Computed values

Calculations on the aqueous cleavage of the Si-O bond of SiF3-OPO(OH)2 (a cluster model of phosphosilicate glass) by HF2⁻ (3 further explicit waters, etchant at 1 mol/L, associative path) with r2SCAN-D4/SMD//B3LYP-D4 (remark: this method missed its lab check) yield a ΔG‡ at 25 °C (maximum rise in G from the reactants or any prior minimum) of 35.8 kJ/mol and a common logarithm of the transition-state theory (TST) rate per bond per second in 1 molar etchant at 25 °C of 6.5.
Calculations on In3Rh (space group P4_2/mnm, No. 136) (structure optimized with r2SCAN) with r2SCAN + Boltzmann transport with a constant mean free path (remark: not checked against measurements) yield a three-axis average of the transverse orbital MR at a field-mean free path product of 100 T nm of 2.5 %, a three-axis average of the transverse orbital MR at a field-mean free path product of 1000 T nm of 82 %, an orbital Δρ/ρ (B ∥ I, three-axis average, Bℓ = 100 T nm) of 1.6 % and an orbital Δρ/ρ (B ∥ I, three-axis average, Bℓ = 1000 T nm) of 39 %.
Calculations on an isolated neutral Ti–Sn atom pair (lowest-energy electronic solution found, head-on encounter, energy as ECM) with scalar-relativistic CCSD(T) (remark: not checked against measurements) yield a turning-point distance for a collision energy of 3000 eV of 0.4205 Å.
Calculations on the N-O pair (N_C–O_i) in 4H-SiC (space group P6_3mc, No. 186) (4H polytype, charge 0, spin 1/2, on the quasi-cubic site of C, about Cs symmetry, nucleus: N with 4 Si at 1.81 to 1.95 Å, part of the defect, 1.95 Å from the atom with the most spin) with DFT-HSE06 (remark: this charge is never the stable one) yield a p contribution to the site's PAW-sphere spin magnetisation of 0.021 electrons.